DFT results

[PBEsol] tetragonal Mg3NbAu4 (P4/mmm) (remark: without LO-TO splitting): top optical phonon = 264 cm-1
[MACE-MPA-0 (machine-learned potential)] Fe5Pt3 (I4/mmm) (remark: without LO-TO splitting): top optical phonon = 225 cm-1
[PET-OMat-S (machine-learned potential)] rhombohedral Y2Ru3Ag (R-3m) (remark: without LO-TO splitting): top optical phonon = 256 cm-1
[PBEsol] tetragonal RbScHf2O6 (P4/mmm), lattice parameters set to RbAlHf2O6 values (remark: without LO-TO splitting): top optical phonon = 758 cm-1
[PBEsol] tetragonal Ca3W2O7 (I4/mmm) (remark: without LO-TO splitting): top optical phonon = 752 cm-1
[PBEsol] Sc2PSb (P63/mmc) (remark: without LO-TO splitting): top optical phonon = 316 cm-1
[PBEsol] cubic Ru3Ge (Fm-3m) (remark: without LO-TO splitting): top optical phonon = 194 cm-1
[SevenNet-0 (machine-learned potential)] monoclinic Rb2BaZn2S4 (C2/m) (remark: without LO-TO splitting): top optical phonon = 282 cm-1
[CHGNet 0.3.0 (machine-learned potential)] orthorhombic Ca2PtAu (Amm2), +1.2% strain applied along the [100] axis (remark: without LO-TO splitting): top optical phonon = 158 cm-1
[MACE-MPA-0 (machine-learned potential)] monoclinic La2Sc4P2S (Cm) (remark: without LO-TO splitting): top optical phonon = 324 cm-1
[PET-OMat-S (machine-learned potential)] tetragonal V2MnPd9 (P4/mmm) (remark: without LO-TO splitting): top optical phonon = 210 cm-1
[SevenNet-0 (machine-learned potential)] orthorhombic Zr3PbO (Cmcm) (remark: without LO-TO splitting): top optical phonon = 487 cm-1
[PET-OMat-S (machine-learned potential)] tetragonal TiRh6Ga (P4/mmm) (remark: without LO-TO splitting): top optical phonon = 219 cm-1
[PET-OMat-S (machine-learned potential)] rhombohedral Na2ZnSnCl6 (R3) (remark: without LO-TO splitting): top optical phonon = 251 cm-1
[r2SCAN] tetragonal In2O2Te (I4/mmm) (remark: without LO-TO splitting): top optical phonon = 552 cm-1
[HSE06] tetragonal MgFe2B2 (I4/mmm) (remark: not the ground state; doubtful; without LO-TO splitting): top optical phonon = 529 cm-1
[PBEsol] trigonal CdPtF6 (P-31c) (remark: without LO-TO splitting): top optical phonon = 625 cm-1
[MACE-MPA-0 (machine-learned potential)] Mg3TaS4 (Cmmm) (remark: without LO-TO splitting): top optical phonon = 311 cm-1
[r2SCAN+rVV10] trigonal Mn2Ga2Se5 (P-3m1) (remark: not the ground state; without LO-TO splitting): top optical phonon = 310 cm-1
[PBEsol] tetragonal Zn2InSb2 (I4/mmm) (remark: without LO-TO splitting): top optical phonon = 170 cm-1
[PET-OMat-S (machine-learned potential)] Zr10CrW (P-1) (remark: without LO-TO splitting): top optical phonon = 184 cm-1
[r2SCAN+D3(BJ)] triclinic C32H34N2O2S2 (P-1), external pressure of 1.5 GPa (remark: without LO-TO splitting): top optical phonon = 3238 cm-1
[rigid-ion Morse (force field)] tetragonal Ba2Ca4TiO8 (I4/mmm) (remark: without LO-TO splitting): top optical phonon = 668 cm-1
[PET-MAD-S 1.6 (machine-learned potential)] trigonal Cd3Zn5S6Se2 (P3m1) (remark: without LO-TO splitting): top optical phonon = 339 cm-1
[PBEsol] Rb2SrZn2S4 (C2/m) (remark: without LO-TO splitting): top optical phonon = 321 cm-1
[PET-OMat-S (machine-learned potential)] tetragonal BaMg2Cd3 (P4/mmm) (remark: without LO-TO splitting): top optical phonon = 181 cm-1
[PBEsol] Hg5S2Se2Te (C2/m) (remark: without LO-TO splitting): top optical phonon = 217 cm-1
[CHGNet 0.3.0 (machine-learned potential)] cubic Ba2IrPdO6 (Fm-3m) (remark: without LO-TO splitting): top optical phonon = 506 cm-1
[rVV10] monoclinic C5H13Cl3N2Mg (P2_1) (remark: without LO-TO splitting): top optical phonon = 3223 cm-1
[PET-MAD-S 1.6 (machine-learned potential)] trigonal Mg4Sn2S3Te3 (P3m1) (remark: without LO-TO splitting): top optical phonon = 305 cm-1
[MACE-MPA-0 (machine-learned potential)] trigonal CsMoTeO6 (P312) (remark: without LO-TO splitting): top optical phonon = 629 cm-1
[MACE-MPA-0 (machine-learned potential)] tetragonal Ti2MnFeCu2Al2 (P-4m2) (remark: without LO-TO splitting): top optical phonon = 302 cm-1